Calculated properties

When Pca2₁ HfO2 with 6.25% Y on cation sites, compensated by vacancies on 1.56% of O sites (film orientation (111), biaxial strain +2%, alloy model: one Hf30Y2O63 SQS, domain state: single, tensor axes: 1 = long axis, 3 = P direction from the fluorite reference) is calculated with r²SCAN+rVV10 (remark: not checked against measurements), the piezoelectric charge constant d33,f of a clamped film, perpendicular to the film plane is -0.10 pm/V.

We ran DFT-PBEsol on Pca2₁ HfO2 with 3.12% Mg on cation sites, compensated by vacancies on 1.56% of O sites (film orientation (001), biaxial strain -1%, alloy model: one Hf31MgO63 SQS, domain state: single, tensor axes: 1 = long axis, 3 = P direction from the fluorite reference) (remark: not checked against measurements) and found that its piezoelectric charge constant d33,f of a clamped film, perpendicular to the film plane is -2.23 pm/V.